Computed values

zirconium digermanide (No. 63) was studied in r2SCAN meta-GGA, where its net magnetic moment μ equals 0.0 μB/atom.
Ca2BiI (No. 15) was studied in r2SCAN+rVV10, where its net magnetic moment μ equals 0.0 μB/atom.
Within r2SCAN meta-GGA, SrScSn (No. 139) is found to have a net magnetic moment μ of 0.0 μB/atom.
Within r2SCAN meta-GGA, maslovite (BiPtTe) is found to have a net magnetic moment μ of 0.0 μB/atom.
ScIrBi (No. 63) was studied in r2SCAN+rVV10, where its net magnetic moment μ equals 0.0 μB/atom.
Within r2SCAN meta-GGA, Mn4Ni5Sb4 (P-4m2) is found to have a net magnetic moment μ of 1.3 μB/atom.
Fe5Sb4 (No. 44) was studied in r2SCAN meta-GGA, where its net magnetic moment μ equals 1.3 μB/atom.
SrPtF6 (R-3) was studied in r2SCAN meta-GGA, where its net magnetic moment μ equals 0.0 μB/atom.
Within r2SCAN meta-GGA, PbZn26OS26 (No. 1) is found to have a net magnetic moment μ of 0.0 μB/atom.
Li2Al3AsO8 (R-3m) was studied in r2SCAN meta-GGA, where its net magnetic moment μ equals 0.0 μB/atom.
zirconium(II) chloride (No. 166) was studied in HSE06+D3, where its net magnetic moment μ equals 0.0 μB/atom.
Within optB86b-vdW, GaAlPSe (R-3m) is found to have a net magnetic moment μ of 0.0 μB/atom.